At the r2SCAN level, CaAgZn2Al2 in P-3m1, No. 164 shows an E_form of -0.18 eV/atom.

At the r2SCAN level, KBaPdH3 in P63/mmc, No. 194 shows an E_form of -0.45 eV/atom.

According to r2SCAN, Sr3Ni4In2 in C2/m, No. 12 has an E_form of -0.17 eV/atom.

According to r2SCAN, Fe6AlSi5 in Immm has an E_form of -0.30 eV/atom.